MS-PBEl predicts that ordered Ga0.75Al0.25P0.5Sb0.5 (P3m1) has an enthalpy of formation of -0.26 eV/atom.